Computed values

DFT-HSE06 gives the complex formed by carbon replacing nitrogen and a vacancy on the nitrogen sublattice in c-BN (in its lowest form at each charge) (remark: not checked against measurements) a CTL (+2/+1) referenced to the valence band edge, cell volume changed hydrostatically by -1.5% of 1.081 eV, a CTL (+2/+1) referenced to the valence band edge, cell volume changed hydrostatically by +1.5% of 1.270 eV, a (+2/+1) transition level above the valence band maximum under -2% biaxial (001) in-plane strain, for the lowest-energy orientation of 0.931 eV, a (+2/+1) transition level above the valence band maximum under +2% biaxial (001) in-plane strain, for the lowest-energy orientation of 1.222 eV, an ε(+2/+1) − E_VBM for the lowest-energy orientation under [110] uniaxial stress at -1% strain of 1.098 eV and an ε(+2/+1) − E_VBM for the lowest-energy orientation under [110] uniaxial stress at +1% strain of 1.192 eV.

DFT-HSE06 predicts that the complex formed by fluorine replacing oxygen and nitrogen replacing oxygen in α-Al₂O₃ (in its lowest form at each charge) (remark: the supercell may bias an open shell's anisotropy; its two charges lie on unlike sites or axes; not checked against measurements) has a CTL (+1/0) referenced to the valence band edge, cell volume changed hydrostatically by -1.5% of 2.361 eV, a CTL (+1/0) referenced to the valence band edge, cell volume changed hydrostatically by +1.5% of 2.363 eV, a (+1/0) charge transition level above the VBM at -2% biaxial strain in the (001) plane of 2.305 eV, a (+1/0) charge transition level above the VBM at +2% biaxial strain in the (001) plane of 2.222 eV, an ε(+1/0) − E_VBM for the lowest-energy orientation under [100] uniaxial stress at -1% strain of 2.349 eV and an ε(+1/0) − E_VBM for the lowest-energy orientation under [100] uniaxial stress at +1% strain of 2.357 eV.

DFT-HSE06 predicts that the complex formed by fluorine in an interstitial position and oxygen in an interstitial position in α-Ge (in its lowest form at each charge) has a CTL (+1/-1) referenced to the valence band edge, cell volume changed hydrostatically by -1.5% of 0.169 eV, a CTL (+1/-1) referenced to the valence band edge, cell volume changed hydrostatically by +1.5% of 0.232 eV, a (+1/-1) transition level above the valence band maximum under -2% biaxial (001) in-plane strain, for the lowest-energy orientation of 0.053 eV, a (+1/-1) transition level above the valence band maximum under +2% biaxial (001) in-plane strain, for the lowest-energy orientation of 0.079 eV, an ε(+1/-1) − E_VBM for the lowest-energy orientation under [110] uniaxial stress at -1% strain of 0.120 eV and an ε(+1/-1) − E_VBM for the lowest-energy orientation under [110] uniaxial stress at +1% strain of 0.169 eV.

DFT-HSE06 predicts that a vacancy on the gallium sublattice in wurtzite GaN (in its lowest form at each charge) (remark: the spin is unsure; not checked against measurements) has a CTL (+1/0) referenced to the valence band edge, cell volume changed hydrostatically by -1.5% of 0.620 eV, a CTL (+1/0) referenced to the valence band edge, cell volume changed hydrostatically by +1.5% of 0.759 eV, a (+1/0) charge transition level above the VBM at -2% biaxial strain in the (001) plane of 0.490 eV, a (+1/0) charge transition level above the VBM at +2% biaxial strain in the (001) plane of 0.729 eV, an ε(+1/0) − E_VBM for the lowest-energy orientation under [100] uniaxial stress at -1% strain of 0.624 eV and an ε(+1/0) − E_VBM for the lowest-energy orientation under [100] uniaxial stress at +1% strain of 0.685 eV.